- a-HfO<sub>2</sub>-coated a-SiO<sub>2</sub>, O atom (bonded to 3 Hf at 2.04 to 2.16 Å; 1.8 Å from the defect's centre; 3.4 Å into the amorphous HfO2 from the interface) at an O vacancy (charge +2; 2.7 Å into the amorphous HfO2 from the interface) in a stack: r2SCAN ΔSCF on HSE06 geometries (remark: atoms' shifts narrowly missed their lab check; one small model of the interface; includes a wider rearrangement of the stack) change in the same atom's O 1s binding energy on introducing the defect 0.83 eV
- α-Al2O3 in R-3c, Os on Al's site, net spin 2 μB at charge +3 and 3 μB at charge +2: r2SCAN (remark: one charge would lose its carrier to a band; from an extrapolated curve; such barriers missed their lab check, and real ones can be far lower) Marcus hole-capture barrier, q = +2 0.39 eV
- MgAl<sub>2</sub>O<sub>4</sub> glass, reaction Mg-O + H2O → Mg-OH + H-O of one molecule with one Mg-O bond, site: one bond selected for low TS energy, length: 2.27 Å, attacked Mg neighbours: 5 O, leaving O neighbours: 2 Al + 2 Mg, angles to the bond at O: 86°, 89°, 127°: PBE0-D3(BJ) on r2SCAN+rVV10 geometries (remark: a learned potential made the glass) calculated E<sub>g</sub>(Γ) before the molecule arrives 6.06 eV, calculated E<sub>g</sub>(Γ) of the cell in the reactant complex 6.18 eV, calculated Γ-point band gap of the cell at the transition state 6.21 eV, calculated cell bandgap at the Γ point after the reaction 6.23 eV
- reaction Rh(CH<sub>2</sub>CHCH<sub>2</sub>)(CO)* → Rh(CO)* + CH<sub>2</sub>CHCH<sub>2</sub>* on Si-terminated MnP-type RhSi(011) (axes b < a < c): harmonic transition-state theory on r2SCAN+rVV10//rev-vdW-DF2 (remark: the same calculation in rev-vdW-DF2 missed its lab check on barriers; only an estimate, as no saddle converged) base-10 logarithm of the forward reaction rate constant in s⁻¹ at 200 °C 6.9, base-10 logarithm of the forward reaction rate constant in s⁻¹ at 300 °C 7.9, base-10 logarithm of the forward reaction rate constant in s⁻¹ at 400 °C 8.7, log10 of the reverse reaction rate per site in s⁻¹ at unit coverages and 300 °C 11.0
- macedonite (TiPbO<sub>3</sub>), interstitial tantalum: DD-RSH-CAM (remark: a lower state may be missing; spin-orbit coupling matters here, and is left out; a less sure level; less sure for a partly filled d or f shell; an unsure finite-size correction; the guest may have taken a host atom's site; this method missed its lab check) charge-state transition level (5+/4+) referenced to the VBM 2.01 eV, charge-state transition level (5+/4+) under the CBM 1.87 eV
- gas-phase dissociation IrCp(CO)(PH3) → IrCp(CO) + PH3: PBE0-D3(BJ)//ωB97X-D3(BJ) (remark: not checked against measurements; a ground state's spin is unsure) dissociation energy at 0 K 2.55 eV
- reaction Rh(hfac)* + O* → Rh(CF3C(O)CC(CF3)O)* + OH* on Rh(111), hfac: hexafluoroacetylacetonate: rev-vdW-DF2 (remark: this method puts whole depositions too far uphill) reaction energy for separately adsorbed reactants and products 0.21 eV
- substrate-free Hf<sub>0.5</sub>Zr<sub>0.5</sub>O<sub>2</sub> film 6 cation layers thick, cut parallel to the (100) plane of the monoclinic P21/c crystal, Hf planes alternating with Zr planes, no capping or adsorbates: r2SCAN on r2SCAN+rVV10 geometries (remark: not checked against measurements) surface energy σ (mean of both faces) 1.84 J/m², E − E(bulk monoclinic P21/c) 524.0 meV per cation, vacuum-level difference ΔE<sub>vac</sub> between the two sides (absolute value) 0.00 eV
- vertical heterostructure of one WS<sub>2</sub> monolayer on one polar α-In<sub>2</sub>Se<sub>3</sub>-type Ga<sub>2</sub>S<sub>3</sub> monolayer, (2×2)/(√3×√3)R30° supercell, polar layer strained to match, polarization pointing toward WS<sub>2</sub> on its tetrahedral side: HSE06-D3(BJ) on r2SCAN+rVV10 geometries (remark: not checked against measurements) electrostatic potential offset of the upper vacuum from the lower vacuum 1.564 V
- neutral Pd atom interacting with a neutral Au atom in vacuum, vs. E<sub>cm</sub>, classical scattering on the repulsive part of V(r), lowest state found: scalar-relativistic CCSD(T) (remark: not checked against measurements) transport cross-section σ<sub>tr</sub> at E = 100 eV 5.47 Å²
- clean (100) surface of TiN, MoCl5 adsorbed on a full inhibitor layer of benzotriazole (bound by benzotriazole → C6H4N3* + ½ H2; 5.0 per nm²), less one molecule per cell,, 1.78 nm² periodic slab model: transition-state theory on r2SCAN+rVV10 (remark: not checked against measurements; it binds more strongly between the inhibitors; its electronic state is in doubt; the adsorbed precursor is ionized, so this holds only at about one per cell; with estimated vibrations) activation energy for molecular desorption from the Arrhenius equation at 400 °C 1.03 eV, log10(A<sub>des</sub> / s⁻¹) for molecular desorption at 400 °C 16.8, log10(k<sub>des</sub>/s⁻¹) for molecular desorption at 250 °C 6.9, log10(k<sub>des</sub>/s⁻¹) for molecular desorption at 400 °C 9.2, log10(k<sub>des</sub>/s⁻¹) for molecular desorption at 550 °C 10.6
- CH<sub>3</sub>CC on the (10-11) surface of ruthenium: r2SCAN+rVV10//rev-vdW-DF2 (remark: the same calculation in rev-vdW-DF2 missed its lab check) E<sub>form</sub> using CH<sub>4</sub> gas and H<sub>2</sub> gas as references 2.04 eV
- reaction Ni(CH3CH(CH3)NCHCHNC(CH3)CH3)(iPr-dad)* → Ni(iPr-dad)* + CH3CH(CH3)NCHCHNC(CH3)CH3* on Al/Ni-terminated NiAl(110), iPr-dad: 1,4-diisopropyl-1,4-diazabutadiene: harmonic transition-state theory on rev-vdW-DF2 (remark: this method missed its lab check on barriers; the barrier may be far too high, as the path may not begin at the reactant's lowest pose) base-10 logarithm of the forward reaction rate constant in s⁻¹ at 200 °C 2.7, base-10 logarithm of the forward reaction rate constant in s⁻¹ at 300 °C 4.4, base-10 logarithm of the forward reaction rate constant in s⁻¹ at 400 °C 5.6, log10 of the reverse reaction rate per site in s⁻¹ at unit coverages and 300 °C -0.1
- polar Pca2₁ phase of ZrO<sub>2</sub> with 3.12 cat.% Sc and 3.12 cat.% Ta, σ = 0, single SQS configuration, Zr<sub>30</sub>ScTaO<sub>64</sub>: HSE06 (remark: not checked against measurements) calculated E<sub>g</sub> (counting any defect levels) 5.30 eV
- single As-for-Rh substitution 2.3 Å under the mixed Al–Rh termination of RhAl(110): r2SCAN+rVV10 on rescaled rev-vdW-DF2 geometries (remark: the same calculation in rev-vdW-DF2 missed its lab check on pure metals; metastable, as a structure with a displaced host atom lies lower) substitution energy of As for Rh (As referenced to gas-phase AsH<sub>3</sub> minus 3/2 H<sub>2</sub>, Rh to solid Rh) 2.75 eV, segregation energy ΔE<sub>seg</sub> referenced to a like site 4.3 Å beneath the surface (negative values favour this site) -0.88 eV
- InGaZnO<sub>4</sub> (amorphous, quench rate = 270 K/ps), Ga atom (bonded to 4 O; 3.65 Å from the defect) at interstitial H (charge +1; as a hydroxyl; nearest metals Ga at 2.4 Å, Zn at 2.5 Å, Zn at 2.6 Å, In at 2.9 Å and Zn at 2.9 Å): HSE06 on r2SCAN geometries (remark: such values missed their lab check; a learned potential made the glass; includes a lasting rearrangement of the glass) quadrupole interaction constant C_Q of the ⁷¹Ga nucleus 23.0 MHz